Simulation summary

| Crystal | Symmetry | System | Functional | Remark | Result | experiment |
|---|---|---|---|---|---|---|
| HfAl | P-6m2 | (11-20) surface, 6.1 Å film | PBEsol | doubtful: it includes the strain energy of another functional's geometry | specific surface energy 1.60 J/m^2 | - |
| ordered ZrNCl$_{0.5}$Br$_{0.5}$ | - | Bi at the Zr position (BiZr) (site 1 of 2) in a sheet, site fraction 1/8 | r2SCAN | doubtful | IP 6.76 eV | - |
| wurtzite ZnO | P63mc | (10-10) surface, 5.6 Å film | PBE | - | electron affinity χ 4.50 eV | electron affinity 4.6 eV (single crystal, (10-10) face, sputtered and annealed, extrapolated to time zero after annealing, ARUPS) |
| orthorhombic ordered Hf$_{0.5}$Zr$_{0.5}$O$_{2}$ | Cmmm, orthorhombic | - | PBEsol | - | lattice parameter a 6.834 Å; unit-cell parameter b 6.821 Å; c-axis length 3.219 Å; density ρ 7.385 g/cm3; nearest-neighbor distance averaged over all atoms 2.079 Å; mean Zr–neighbor distance (6 nearest neighbors) 2.094 Å | - |
| LiInBr2I2 | P2/m | sheet, 1 layer | HSE06@PBE | doubtful: the step to a band edge, which was taken from another method's bands, may not hold here | theoretical electronic band gap 2.47 eV | - |
| monoclinic ordered Sn$_{0.5}$Ge$_{0.5}$S$_{0.5}$Se$_{1.5}$ | Cm, monoclinic | two-dimensional crystal, 1-layer | HSE06@PBE | doubtful | electron affinity χ 5.52 eV | - |
| monoclinic GeSi$_{2}$O$_{6}$ | C2, monoclinic | neutral antisite Si on the Ge sublattice (SiGe), pure-element reservoirs, 36-atom supercell | LDA | doubtful: it includes the strain energy of another functional's geometry | formation energy -3.87 eV | - |
| orthorhombic Cs$_{2}$AgVO$_{4}$ | Cmc2$_{1}$, orthorhombic | - | PBE | - | hole effective mass (harmonic mean over directions) 4.192 mₑ | - |
| rhombohedral In$_{2}$AlBO$_{6}$ | R32, rhombohedral | - | PBE | - | relative permittivity ε$_{r}$ (electronic contribution, averaged over directions) 3.924; static refractive index n(0) averaged over directions 1.981; double refraction (n$_{e}$ − n$_{o}$) -0.078 | - |
| BiSbSe3 | R3m | - | MACE-MPA-0 (machine-learned potential) | doubtful: it includes the strain energy of another functional's geometry | formation enthalpy -0.32 eV atom⁻¹ | - |
| RuCoSi2Sb2 | R3m | - | SevenNet-l3i5 (machine-learned potential) | - | G$_{VRH}$ 32.16 GPa; modulus of elasticity (Hill average) 89.30 GPa; elastic stiffness c11 173.9 GPa; elastic stiffness c12 117.6 GPa; elastic stiffness c13 108.6 GPa; elastic stiffness c33 183.9 GPa | - |
| hexagonal RhCo | P$\bar{6}$m2, hexagonal | (11$\bar{2}$0) facet, film thickness 5.2 Å | PBEsol | - | nearest-neighbor distance averaged over all atoms 2.434 Å; slab thickness d between the centres of the outermost atoms 3.928 Å; minimum distance between any two atoms 2.386 Å | - |